Simulation summary

## Sc16Ge15NbO56 (R-3m)
DFT (r2SCAN) results
remark: the magnetic order is undecided
magnetic moment: 0.01 μB per atom

## Mg2SnGeN4 (Pmn2_1)
DFT (r2SCAN) results
magnetic moment: 0.00 μB per atom

## Li5FePd6 (Immm)
DFT (r2SCAN) results
remark: the magnetic order is undecided
magnetic moment: 0.34 μB per atom

## CaLa2S2F4 (I4/mmm)
DFT (r2SCAN) results
magnetic moment: 0.00 μB per atom